According to HSE06, NbPd6Sn (P4/mmm, no. 123) has a theoretical band gap of 0.00 eV. According to HISS+SOC, Hf2Nb4CN5 (P3m1) has a theoretical band gap of 0.00 eV. According to QSGW, YAlN2 (P3m1, no. 156) ([1-100] axis strained by +3%, remaining dimensions unchanged) has a theoretical band gap of 3.37 eV. According to r²SCAN, Fr2LuInI6 (Fm-3m, no. 225) has a theoretical band gap of 2.83 eV.